First-principles data

Task: estimate the PET-OMAD-S+D3(BJ) (machine-learned potential) result for HfSe₂Cl₂ [P1̄] (remark: without LO-TO splitting).
Answer: highest zone-center phonon frequency 314 cm-1

Q: What does MACE-MPA-0 (machine-learned potential) give for Y₆Pd₂LiAg₃ intermetallic [I4mm]?
A: The transverse speed of sound in a polycrystal is 2.070 km/s and the elastic Debye temperature is 240.1 K.

Task: estimate the r2SCAN result for MgBe₂SeS₂ [Cc] (+2.4% axial strain along [001] at fixed cross-section) (remark: without LO-TO splitting).
Answer: highest zone-center phonon frequency 542 cm-1

Q: What does MACE-MPA-0 (machine-learned potential) give for the rubidium sodium copper iodide Rb₃NaCuI₅ [Imm2] (remark: doubtful: the cell and its end members may not have kept one structure)?
A: The energy of mixing from Rb3Na2I5 and Rb3Cu2I5 in the Immm structure is 20.89 meV/atom.

Q: What does MS2 give for CaMn2As2 [P-3m1] (+3% biaxial strain in the (0001) plane) (remark: not the ground state; doubtful: the run may have ended in a false, metastable or unconverged electronic or spin state)?
A: The net magnetic moment is 0.84 μB/atom.

Task: estimate the SevenNet-l3i5 (machine-learned potential) result for In₂Al₂GaN₄As [Imm2].
Answer: lowest optical phonon at the zone centre (negative if imaginary) 73.39 cm⁻¹

Q: What does PBEsol give for the platinum nickel silicide PtNiSi [P4/nmm]?
A: The density of states within about 0.2 eV of the Fermi level is 0.113 states/eV per atom, the shear modulus (Hill average) is 75.19 GPa, the Young's modulus (Hill average) is 203.8 GPa, the elastic constant C11 is 301.2 GPa, the elastic constant C12 is 200.3 GPa and the elastic constant C13 is 180.3 GPa.

Task: estimate the r2SCAN result for the gold gallium antimonide Au₂GaSb [R3̄m].
Answer: density of states within about 0.2 eV of the Fermi level 0.429 states/eV per atom, mean Fermi velocity 11.44 10⁵ m/s, Drude plasma energy (mean over directions) 9.024 eV, Drude plasma energy (in the basal plane) 8.609 eV, Drude plasma energy (along c) 9.801 eV and resistivity times mean free path, ρλ (mean over directions) 7.850 10⁻¹⁶ Ω m²

Task: estimate the r2SCAN+SOC result for Ti₃Ir intermetallic [Cmcm].
Answer: density of states within about 0.2 eV of the Fermi level 0.789 states/eV per atom

Q: What does r2SCAN give for Rb₃NbSeTe₃ [R3m] ((0001) plane strained biaxially by -1.2%)?
A: The volume is 41.5 Å³/atom.

Task: estimate the HSE06 result for Sc5InYN7 [R3m].
Answer: calculated band gap 1.24 eV

Task: estimate the MACE-MPA-0 (machine-learned potential) result for Pb₄CGe₃ [P4̄m2] (+3% biaxial strain in (001), no Poisson relaxation).
Answer: energy relative to the unstrained cell 12.67 meV/atom and mean in-plane stress, positive in tension 2.205 GPa

Q: What does PBEsol give for AgCNS [Pnnm] (+1.5% biaxial strain in the (001) plane, other dimensions held)?
A: The energy relative to the unstrained cell is 0.759 meV/atom and the mean in-plane stress, positive in tension is 0.363 GPa.

Q: What does HSE06 give for Hf2ZrTi3Nb3Pd3 [Cmm2]?
A: The volume is 17.7 Å³/atom.

Task: estimate the HSE06 result for Ti₂WIn intermetallic [P4/mmm] (+3% [110] uniaxial strain).
Answer: calculated band gap 0.00 eV

Task: estimate the HSE03+SOC result for AgCu₇ intermetallic [Fm3̄m].
Answer: calculated band gap 0.00 eV

Task: estimate the HSE03 result for GaIn3P4 [Pmn21].
Answer: volume 24.3 Å³/atom

Task: estimate the r2SCAN result for the beryllium zinc telluride BeZn₃Te₄ [R3m] (+6.75% [11̄00]/[0001] shear strain).
Answer: lowest optical phonon at the zone centre (negative if imaginary) 35.11 cm⁻¹, mean electronic relative permittivity 7.618 and long-wavelength refractive index (mean over directions) 2.760

Task: estimate the r2SCAN+SOC result for BaLaPd2Ga2 [P-3m1].
Answer: volume 25.1 Å³/atom

Q: What does PBEsol give for orthorhombic Cu₂GeSe₃ [Imm2] ((001) plane strained biaxially by -0.5%)?
A: The density of states within about 0.2 eV of the Fermi level is 0.148 states/eV per atom, the energy relative to the unstrained cell is 0.241 meV/atom and the mean in-plane stress, positive in tension is -0.386 GPa.

Q: What does LDA give for Ge₅Si [P3m1] (+1.6% axial strain along [0001] at fixed cross-section) (remark: doubtful: the gap is so narrow that the bands may be crossed or inverted)?
A: The calculated band gap is 0.07 eV.

Task: estimate the SevenNet-0 (machine-learned potential) result for ordered K₁.₅Na₀.₅Se [P4̄m2].
Answer: lowest optical phonon at the zone centre (negative if imaginary) 53.37 cm⁻¹

Q: What does HSE06 give for TiSO [P2₁2₁2]?
A: The calculated smallest direct gap is 1.273 eV.

Task: estimate the SCAN result for the potassium lithium copper bromide KLiCu₂Br₄ [I222].
Answer: calculated band gap 2.29 eV

Task: estimate the PBEsol result for Tl₇Sn₃ intermetallic [C2/m] (remark: without LO-TO splitting).
Answer: highest zone-center phonon frequency 92 cm-1

Q: What does r2SCAN give for c-BN (+3.6% axial strain along [001] at fixed cross-section)?
A: The energy relative to the unstrained cell is 19.07 meV/atom and the uniaxial stress, positive in tension is 28.48 GPa.

Task: estimate the HSE06 result for Ta2Cu [I4/mcm].
Answer: density of states within about 0.2 eV of the Fermi level 0.505 states/eV per atom

Task: estimate the HSE06 result for the hafnium tin antimonide Hf₂SnSb₃ [P4̄m2].
Answer: lowest optical phonon at the zone centre (negative if imaginary) 57.40 cm⁻¹

Task: estimate the PET-OMat-S (machine-learned potential) result for ordered Sr₀.₅Ca₀.₅O [R3̄m].
Answer: bulk modulus 92 GPa

Task: estimate the HISS result for BeCu2SnTe4 [I-4] (-2.4% uniaxial strain along [100]).
Answer: calculated smallest direct gap 1.427 eV, energy relative to the unstrained cell 2.483 meV/atom and uniaxial stress, positive in tension -1.205 GPa

Task: estimate the WC result for TaWMo intermetallic [Amm2] (remark: doubtful: it includes the strain energy of another functional's geometry).
Answer: formation energy -0.11 eV/atom

Q: What does r2SCAN+SOC give for the zirconium tantalum niobium silicide ZrTa₂NbSi₂ [Cm]?
A: The volume is 16.8 Å³/atom.